DFT results

Within Boltzmann equation in r2SCAN+U+rVV10, hexagonal Cl6 Ti1 Zr2 (space group P6$_{3}$/m) (temperature: 300, grain: 20) is found to have a mean phonon Γ/ω at 300 K (r2SCAN+U BTE) of 0.66 % and a relative contribution of phonon coherences to the lattice thermal conductivity at 300 K (BTE, r2SCAN+U) of 0.96 %.

Within Boltzmann equation in r2SCAN+U, NiPdO2 (space group Pmmm) (temperature: 300) is found to have a mean phonon Γ/ω at 300 K (r2SCAN+U BTE) of 0.44 % and a relative contribution of phonon coherences to the lattice thermal conductivity at 300 K (BTE, r2SCAN+U) of 0.09 %.

Within Boltzmann equation in r2SCAN+U, tetragonal Mg1 O2 V1 (space group P4/mmm) (temperature: 300) is found to have a mean phonon Γ/ω at 300 K (r2SCAN+U BTE) of 0.80 % and a relative contribution of phonon coherences to the lattice thermal conductivity at 300 K (BTE, r2SCAN+U) of 0.46 %.

cubic Ni2 O4 Ti1 (space group Fd-3m) (temperature: 300) was studied in Boltzmann equation in r2SCAN+U, where its mean phonon Γ/ω at 300 K (r2SCAN+U BTE) equals 1.26 % and its relative contribution of phonon coherences to the lattice thermal conductivity at 300 K (BTE, r2SCAN+U) equals 2.32 %.

Within Boltzmann equation in r2SCAN+U, tetragonal As1 Cr1 Ge1 O6 (space group P4$_{2}$nm) (temperature: 300) is found to have a mean phonon Γ/ω at 300 K (r2SCAN+U BTE) of 0.73 % and a relative contribution of phonon coherences to the lattice thermal conductivity at 300 K (BTE, r2SCAN+U) of 1.29 %.

orthorhombic As1 Fe1 O4 (space group Cmmm) (temperature: 300) was studied in Boltzmann equation in r2SCAN+U, where its mean phonon Γ/ω at 300 K (r2SCAN+U BTE) equals 1.26 % and its relative contribution of phonon coherences to the lattice thermal conductivity at 300 K (BTE, r2SCAN+U) equals 1.28 %.

Within Boltzmann equation in r2SCAN+U, triclinic Cu3 K2 O12 Se4 (space group P-1) (temperature: 300) is found to have a mean phonon Γ/ω at 300 K (r2SCAN+U BTE) of 5.20 % and a relative contribution of phonon coherences to the lattice thermal conductivity at 300 K (BTE, r2SCAN+U) of 35.00 %.

orthorhombic Cu1 O4 V1 Zn1 (space group C222$_{1}$) was studied in Boltzmann equation in r2SCAN+U, where its mean phonon Γ/ω at 300 K (r2SCAN+U BTE) equals 10.77 %.